{"compound": "MgYIr4", "space_group": "No. 216", "method": "AM05+U", "volume [Å³/atom]": 17}
{"compound": "K3NaNb4O12", "space_group": "No. 229", "system": "-1.2% biaxial strain in the (111) plane", "method": "PET-OMat-S (machine-learned potential)", "volume [Å³/atom]": 13}
{"compound": "U2Ta", "space_group": "P6/mmm", "method": "PET-MAD-S 1.6 (machine-learned potential)", "volume [Å³/atom]": 19}
{"compound": "CsNa2TaSe3O", "space_group": "No. 8", "system": "at 1 GPa", "method": "r2SCAN", "volume [Å³/atom]": 28}